Computed values

crystal & space group & method & electron effective mass along the a axis [m0] & electron effective mass along the c axis [m0] \\
\hline
Cs₂Pd₃(P₂O₇)₂ & Cmc2₁, #36 & r2SCAN & 7.7 & 8.1 \\